Simulation summary

With DFT (r2SCAN), we obtain for the Fe-Ni-Ir-Ga compound FeNiIr₄Ga₂ in P4/mmm a mean interband ε″ (800–2500 nm) of 18.

With r2SCAN+rVV10, we obtain for Rb2Pb3Br8 in C2/m a Bader volume averaged over Rb sites of 29.0 Å^3, a Bader volume averaged over Pb sites of 25.5 Å^3 and a Bader volume averaged over Br sites of 43.1 Å^3.

Calculations on the La-Y-Pd-Sn compound LaYPd₄Sn₂ in P-6m2 with DFT (r2SCAN) yield a ρλ figure of merit along the worst transport axis of 22.8 ×10⁻¹⁶ Ω m².

Calculations on LaErO₃ (lanthanum erbium oxide) in Pnma with DFT (r2SCAN) (remark: 4f levels left out) yield a formation energy relative to the convex hull of 4 meV per atom and a mass per unit volume of 7.89 g/cm^3.

With r2SCAN+rVV10, we obtain for Br1 I7 Pu3 in P3m1 a mean atomic volume of 43 Å3/atom.

Calculations on V₅MoSb₂ (vanadium molybdenum antimonide) in P-4m2 with DFT (r2SCAN) yield a N(E_F) with SOC of 0.49 per eV per atom.

With DFT (r2SCAN), we obtain for K₃CuO₂ (potassium copper oxide) in P4₁2₁2 a conduction-band effective mass parallel to the ab plane of 0.59 m_e and an electron effective mass along [001] of 0.94 m_e.

With DFT (r2SCAN), we obtain for Zr3Ru2Ir in P4/mmm an imaginary part of the interband dielectric function at 3 eV of 17 and an imaginary part of the interband dielectric function at 5 eV of 14.

Calculations on CaNiCuP₂ (calcium nickel copper phosphide) in I-4m2 with DFT (r2SCAN) (remark: metallic, and in good metals electrons carry most of the heat) yield an electronic thermal conductivity from the Wiedemann–Franz law at 300 K of 54 W/(m·K), a Pugh ratio (K/G) of 1.57, a P-wave velocity V_P of 6.50 km s⁻¹, a transverse wave speed c_T of 3.81 km s⁻¹, an average sound velocity of 4.23 km s⁻¹, a Debye temperature θ_D of 515 K and a κ_L,min of 1.3 W/(m·K).

With DFT (r2SCAN), we obtain for CaCo₃As₂ (calcium cobalt arsenide) in C2/m a mean atomic volume of 16 Å3/atom.

Calculations on Ba₂Cu₃InGe₄ (barium copper indium germanide) in P-4m2 with DFT (r2SCAN) yield an absorption cross section per particle volume (C_abs/V) for a small sphere immersed in water, 400 to 700 nm of 15 μm²/μm³ and an absorption cross section per particle volume (C_abs/V) for a small sphere immersed in water, 700 to 1350 nm of 8.5 μm²/μm³.

With DFT (r2SCAN), we obtain for Ac2Pt3GaSi4 in P-4m2 an absorption cross section per particle volume (C_abs/V) for a small sphere immersed in water, 400 to 700 nm of 17 μm²/μm³ and an absorption cross section per particle volume (C_abs/V) for a small sphere immersed in water, 700 to 1350 nm of 7.3 μm²/μm³.